{"formula": "C18 La11 Ru3", "sg": "R3̄", "xc": "r²SCAN", "La 5d partial density of states at the Fermi level per eV per La atom": 0.55, "La 4f partial density of states at the Fermi level per eV per La atom": 0.11, "Ru 4d partial density of states at the Fermi level per eV per Ru atom": 0.31, "C 2p partial density of states at the Fermi level per eV per C atom": 0.11}
{"formula": "Al3 Co2 V1", "sg": "P4/mmm", "xc": "r²SCAN", "V 3d partial density of states at the Fermi level per eV per V atom": 0.64, "Co 3d partial density of states at the Fermi level per eV per Co atom": 0.37, "Al 3p partial density of states at the Fermi level per eV per Al atom": 0.11}
{"formula": "Ca2 Sc1 Te4 Y1", "sg": "P2/m", "xc": "r²SCAN+rVV10", "Ca 3d partial density of states at the Fermi level per eV per Ca atom": 0.29, "Y 4d partial density of states at the Fermi level per eV per Y atom": 0.99, "Sc 3d partial density of states at the Fermi level per eV per Sc atom": 1.77, "Te 5s partial density of states at the Fermi level per eV per Te atom": 0.004, "Te 5p partial density of states at the Fermi level per eV per Te atom": 0.059}
{"formula": "Mo4 O12 Sr1", "sg": "Im3̄m", "xc": "r²SCAN+U", "Sr 4d partial density of states at the Fermi level per eV per Sr atom": 0.011, "Mo 4d partial density of states at the Fermi level per eV per Mo atom": 0.55, "O 2p partial density of states at the Fermi level per eV per O atom": 0.053}
{"formula": "Cr1 O6 V2", "sg": "P4₂/mnm", "xc": "r²SCAN+U", "Cr 3d partial density of states at the Fermi level per eV per Cr atom": 0.052, "V 3d partial density of states at the Fermi level per eV per V atom": 0.22, "O 2p partial density of states at the Fermi level per eV per O atom": 0.040}
{"formula": "Mo9 Ni7 P6", "sg": "P1̄", "xc": "r²SCAN", "Mo 4d partial density of states at the Fermi level per eV per Mo atom": 1.02, "Ni 3d partial density of states at the Fermi level per eV per Ni atom": 0.55, "P 3p partial density of states at the Fermi level per eV per P atom": 0.094}
{"formula": "Sr2AuSi", "sg": "Amm2", "xc": "r²SCAN", "Sr 4d partial density of states at the Fermi level per eV per Sr atom": 0.56, "Au 5d partial density of states at the Fermi level per eV per Au atom": 0.054, "Si 3p partial density of states at the Fermi level per eV per Si atom": 0.36}
{"formula": "Ca2 Ga3 Pd4 Sc1", "sg": "P4̄m2", "xc": "r²SCAN", "Ca 3d partial density of states at the Fermi level per eV per Ca atom": 0.40, "Sc 3d partial density of states at the Fermi level per eV per Sc atom": 0.91, "Pd 4d partial density of states at the Fermi level per eV per Pd atom": 0.23, "Ga 4s partial density of states at the Fermi level per eV per Ga atom": 0.053, "Ga 4p partial density of states at the Fermi level per eV per Ga atom": 0.61}
{"formula": "Au2 Ba3 Ge4 Pd2", "sg": "Immm", "xc": "r²SCAN", "Ba 5d partial density of states at the Fermi level per eV per Ba atom": 0.71, "Pd 4d partial density of states at the Fermi level per eV per Pd atom": 0.42, "Au 5d partial density of states at the Fermi level per eV per Au atom": 0.10, "Ge 4s partial density of states at the Fermi level per eV per Ge atom": 0.044, "Ge 4p partial density of states at the Fermi level per eV per Ge atom": 0.87}
{"formula": "As2 La6 P1 Se3", "sg": "C2/m", "xc": "r²SCAN+rVV10", "La 5d partial density of states at the Fermi level per eV per La atom": 0.59, "La 4f partial density of states at the Fermi level per eV per La atom": 0.10, "As 4s partial density of states at the Fermi level per eV per As atom": 0.001, "As 4p partial density of states at the Fermi level per eV per As atom": 0.069, "P 3p partial density of states at the Fermi level per eV per P atom": 0.054, "Se 4p partial density of states at the Fermi level per eV per Se atom": 0.060}
{"formula": "NbV2Sn", "sg": "P4/mmm", "xc": "r²SCAN", "Nb 4d partial density of states at the Fermi level per eV per Nb atom": 0.59, "V 3d partial density of states at the Fermi level per eV per V atom": 1.06, "Sn 5s partial density of states at the Fermi level per eV per Sn atom": 0.008, "Sn 5p partial density of states at the Fermi level per eV per Sn atom": 0.099}
{"formula": "Pt1 Ta1", "sg": "P4/mmm", "xc": "r²SCAN", "Ta 5d partial density of states at the Fermi level per eV per Ta atom": 0.64, "Pt 5d partial density of states at the Fermi level per eV per Pt atom": 0.29}
{"formula": "BaMn2Ru4O11", "sg": "C2/c", "xc": "r²SCAN+U", "Ba 5d partial density of states at the Fermi level per eV per Ba atom": 0.023, "Mn 3d partial density of states at the Fermi level per eV per Mn atom": 0.18, "Ru 4d partial density of states at the Fermi level per eV per Ru atom": 0.85, "O 2p partial density of states at the Fermi level per eV per O atom": 0.12}
{"formula": "SrIrPdGaSn", "sg": "P4/nmm", "xc": "r²SCAN", "Sr 4d partial density of states at the Fermi level per eV per Sr atom": 0.35, "Ir 5d partial density of states at the Fermi level per eV per Ir atom": 0.36, "Pd 4d partial density of states at the Fermi level per eV per Pd atom": 0.29, "Ga 4s partial density of states at the Fermi level per eV per Ga atom": 0.066, "Ga 4p partial density of states at the Fermi level per eV per Ga atom": 0.37, "Sn 5s partial density of states at the Fermi level per eV per Sn atom": 0.065}
{"formula": "Tb5Pd2In4", "sg": "Pbam", "xc": "r²SCAN", "Tb 5d partial density of states at the Fermi level per eV per Tb atom": 0.78, "Pd 4d partial density of states at the Fermi level per eV per Pd atom": 0.11, "In 5s partial density of states at the Fermi level per eV per In atom": 0.028, "In 5p partial density of states at the Fermi level per eV per In atom": 0.36}
{"formula": "U6Fe16Si7", "sg": "Fm-3m", "xc": "r²SCAN", "U 6d partial density of states at the Fermi level per eV per U atom": 0.46, "U 5f partial density of states at the Fermi level per eV per U atom": 1.33, "Fe 3d partial density of states at the Fermi level per eV per Fe atom": 0.75, "Si 3p partial density of states at the Fermi level per eV per Si atom": 0.28}
{"formula": "Co3PdSb12", "sg": "R-3", "xc": "r²SCAN", "Co 3d partial density of states at the Fermi level per eV per Co atom": 0.53, "Pd 4d partial density of states at the Fermi level per eV per Pd atom": 0.26, "Sb 5s partial density of states at the Fermi level per eV per Sb atom": 0.054, "Sb 5p partial density of states at the Fermi level per eV per Sb atom": 0.14}
{"formula": "Cu1 Pd1 Ti1 Zn1", "sg": "F4̄3m", "xc": "r²SCAN", "Ti 3d partial density of states at the Fermi level per eV per Ti atom": 2.03, "Pd 4d partial density of states at the Fermi level per eV per Pd atom": 0.27, "Cu 3d partial density of states at the Fermi level per eV per Cu atom": 0.23, "Zn 3d partial density of states at the Fermi level per eV per Zn atom": 0.012}
{"formula": "Bi2 La4 Ru1", "sg": "I4/mmm", "xc": "r²SCAN+rVV10", "La 5d partial density of states at the Fermi level per eV per La atom": 0.89, "La 4f partial density of states at the Fermi level per eV per La atom": 0.11, "Ru 4d partial density of states at the Fermi level per eV per Ru atom": 0.28, "Bi 6s partial density of states at the Fermi level per eV per Bi atom": 0.008, "Bi 6p partial density of states at the Fermi level per eV per Bi atom": 0.079}
{"formula": "La3 Si2 Zn1", "sg": "Pnma", "xc": "r²SCAN", "La 5d partial density of states at the Fermi level per eV per La atom": 0.66, "La 4f partial density of states at the Fermi level per eV per La atom": 0.056, "Zn 3d partial density of states at the Fermi level per eV per Zn atom": 0.011, "Si 3p partial density of states at the Fermi level per eV per Si atom": 0.12}
{"formula": "Au2 Mg1 Zn1", "sg": "P6₃/mmc", "xc": "r²SCAN", "Au 5d partial density of states at the Fermi level per eV per Au atom": 0.056, "Zn 3d partial density of states at the Fermi level per eV per Zn atom": 0.006}
{"formula": "Ag4 Pd3 Pt1", "sg": "Immm", "xc": "r²SCAN", "Pd 4d partial density of states at the Fermi level per eV per Pd atom": 0.68, "Pt 5d partial density of states at the Fermi level per eV per Pt atom": 0.67, "Ag 4d partial density of states at the Fermi level per eV per Ag atom": 0.035}
{"formula": "Hf1 Nb1 Zn4", "sg": "F4̄3m", "xc": "r²SCAN", "Hf 5d partial density of states at the Fermi level per eV per Hf atom": 0.79, "Nb 4d partial density of states at the Fermi level per eV per Nb atom": 1.33, "Zn 3d partial density of states at the Fermi level per eV per Zn atom": 0.015}
{"formula": "CaFe2O4-type NaTi₂O₄", "xc": "r²SCAN+U", "Ti 3d partial density of states at the Fermi level per eV per Ti atom": 0.46, "O 2p partial density of states at the Fermi level per eV per O atom": 0.035}